Simulation summary

formula & case & functional & remark & result \\
\hline
InGaZnO4 in the amorphous phase & Ga atom (with a share of the trapped electrons; neighbours O at 1.86, 1.86 and 1.94 Å; nearest metal Ga at 2.46 Å; 3.51 Å from the defect) at an O vacancy holding one H (charge -1; as H on metal; the missing O was bonded to 2 In and 2 Zn; nearest metals In at 2.0 Å, Zn at 2.0 Å, In at 2.5 Å, Zn at 2.8 Å and Ga at 3.6 Å) & r2SCAN & such values missed their lab check; a learned potential made the glass; it may ionize in a larger cell; metals trap two of the electrons, and in HSE06 such forms are almost never as stable as charge +1; the sign means little, as η is near 1 & C_Q (e²qQ/h) of ⁷¹Ga -18.9 MHz; quadrupolar asymmetry parameter η_Q 0.93 \\
amorphous InGaZnO_x (In/Ga/Zn molar ratio 1/4/1) & Ga atom (bonded to 4 O; 3.81 Å from the defect) at an O vacancy holding two H (charge +2; as one H on metal and a hydroxyl; the missing O was bonded to 3 Ga; nearest metals Ga at 1.8 Å, Ga at 2.4 Å, Ga at 2.8 Å, Ga at 2.9 Å and Ga at 3.1 Å) & r2SCAN & such values missed their lab check; a learned potential made the glass & C_Q (e²qQ/h) of ⁷¹Ga 23.1 MHz; quadrupolar asymmetry parameter η_Q 0.69 \\
amorphous InGaZnO_x (In/Ga/Zn molar ratio 3/1/2) & Ga atom (bonded to 4 O at 1.83 to 1.88 Å), defect-free quenched configuration #4 & LAK on r2SCAN geometries & such values missed their lab check; a learned potential made the glass & C_Q (e²qQ/h) of ⁷¹Ga 15.3 MHz \\
amorphous In-Ga oxide (In:Ga = 1:2) & Ga atom (with a share of the trapped electrons; neighbours O at 1.89, 1.90 and 1.95 Å; nearest metal In at 2.62 Å; 3.42 Å from the defect) at interstitial H (charge -1; as a hydroxyl; nearest metals Ga at 2.3 Å, Ga at 2.6 Å, Ga at 2.7 Å, In at 2.8 Å and Ga at 3.1 Å) & r2SCAN & such values missed their lab check; a learned potential made the glass; metals trap two of the electrons, and in HSE06 such forms are almost never as stable as charge +1; includes a lasting rearrangement of the glass & C_Q (e²qQ/h) of ⁷¹Ga -27.6 MHz; quadrupolar asymmetry parameter η_Q 0.41 \\
amorphous In-Ga-Zn oxide (In:Ga:Zn = 2:3:1) & Ga atom (bonded to 5 O at 1.85 to 2.15 Å), defect-free, quenched sample 2 & HSE06 on r2SCAN geometries & such values missed their lab check; a learned potential made the glass & C_Q (e²qQ/h) of ⁷¹Ga -20.8 MHz \\
amorphous indium-gallium oxide (1:5 In:Ga) & Ga atom (bonded to 5 O at 1.84 to 2.10 Å), defect-free quenched configuration #1 & HSE06 on r2SCAN geometries & such values missed their lab check; a learned potential made the glass & C_Q (e²qQ/h) of ⁷¹Ga -17.7 MHz \\
amorphous In-Ga-Zn oxide (In:Ga:Zn = 1:3:2) & Ga atom (bonded to 4 O; 2.85 Å from the defect) at an O vacancy (charge +2; the missing O was bonded to 3 Ga; nearest metals Ga at 2.3 Å, Ga at 2.6 Å, Ga at 2.8 Å, Ga at 2.8 Å and Zn at 2.9 Å) & r2SCAN & such values missed their lab check; a learned potential made the glass & C_Q (e²qQ/h) of ⁷¹Ga -17.8 MHz; quadrupolar asymmetry parameter η_Q 0.82 \\
Ga2O3 in the amorphous phase & Ga atom (bonded to 5 O at 1.88 to 2.01 Å) (the 2nd highest in coupling of 3 such), defect-free quenched configuration #3 & r2SCAN with semicore states & such values missed their lab check; a learned potential made the glass & C_Q (e²qQ/h) of ⁷¹Ga 17.2 MHz \\
amorphous In-Ga-Zn oxide (In:Ga:Zn = 1:2:1) & Ga atom (bonded to 4 O at 1.81 to 1.92 Å) (the 3rd highest in coupling of 3 such), defect-free, quenched sample 2 & r2SCAN with semicore states & such values missed their lab check; a learned potential made the glass; the sign means little, as η is near 1 & C_Q (e²qQ/h) of ⁷¹Ga -23.9 MHz \\
amorphous indium-gallium oxide (1:1 In:Ga) & Ga atom (bonded to 5 O; 3.37 Å from the defect) at interstitial H (charge -1; as H on metal; nearest metals In at 1.9 Å, In at 2.3 Å, In at 2.7 Å, In at 3.2 Å and Ga at 3.4 Å) & HSE06 on r2SCAN geometries & such values missed their lab check; a learned potential made the glass; usually not the lowest form at this charge & C_Q (e²qQ/h) of ⁷¹Ga -11.3 MHz \\
amorphous InGaZnO_x (In/Ga/Zn molar ratio 2/2/1) & Ga atom (bonded to 5 O at 1.86 to 2.13 Å) (the lower in coupling of 2 such), defect-free quenched configuration #5 & LAK on r2SCAN geometries & such values missed their lab check; a learned potential made the glass & C_Q (e²qQ/h) of ⁷¹Ga -10.5 MHz \\
amorphous indium-gallium oxide (2:1 In:Ga) & Ga atom (bonded to 6 O; 3.77 Å from the defect) at interstitial H (charge -1; as a hydroxyl; nearest metals Ga at 2.3 Å, In at 2.6 Å, Ga at 2.7 Å, In at 3.0 Å and Ga at 3.5 Å) & LAK on r2SCAN geometries & such values missed their lab check; a learned potential made the glass; it may ionize in a larger cell; metals trap two of the electrons, and in HSE06 such forms are almost never as stable as charge +1; includes a lasting rearrangement of the glass & C_Q (e²qQ/h) of ⁷¹Ga 9.3 MHz \\
amorphous InGaZnO_x (In/Ga/Zn molar ratio 4/2/3) & Ga atom (bonded to 4 O at 1.84 to 1.91 Å), defect-free quenched configuration #2 & r2SCAN & such values missed their lab check; a learned potential made the glass & C_Q (e²qQ/h) of ⁷¹Ga 18.4 MHz; quadrupolar asymmetry parameter η_Q 0.53 \\
amorphous indium-gallium oxide (3:1 In:Ga) & Ga atom (bonded to 4 O; 3.30 Å from the defect) at interstitial H (charge -1; as a hydroxyl; nearest metals In at 2.7 Å, In at 2.7 Å, In at 2.7 Å, Ga at 2.8 Å and In at 3.2 Å) & r2SCAN & such values missed their lab check; a learned potential made the glass; metals trap two of the electrons, and in HSE06 such forms are almost never as stable as charge +1; includes a lasting rearrangement of the glass & C_Q (e²qQ/h) of ⁷¹Ga 15.6 MHz; quadrupolar asymmetry parameter η_Q 0.77 \\
amorphous InGaZnO_x (In/Ga/Zn molar ratio 5/1/6) & Ga atom (bonded to 4 O; 3.36 Å from the defect) at interstitial H (charge +1; as a hydroxyl; nearest metals Zn at 2.6 Å, Ga at 2.7 Å, Zn at 2.8 Å, Zn at 2.8 Å and In at 2.9 Å) & r2SCAN & such values missed their lab check; a learned potential made the glass & C_Q (e²qQ/h) of ⁷¹Ga -17.5 MHz; quadrupolar asymmetry parameter η_Q 0.67 \\